Formula & Symmetry & Theory & Mean linear thermal expansivity at 300 K calculated with the PBEsol functional [10⁻⁶/K] & PBEsol mean coefficient of linear thermal expansion (CLTE) between 300 and 1000 K [10⁻⁶/K] & Average Grüneisen parameter at 300 K (PBEsol) \\
\hline
CaAlSiN$_{3}$ & Cc, No. 9 & PBEsol, quasi-harmonic to first order & 4.2 & 5.9 & 0.94 \\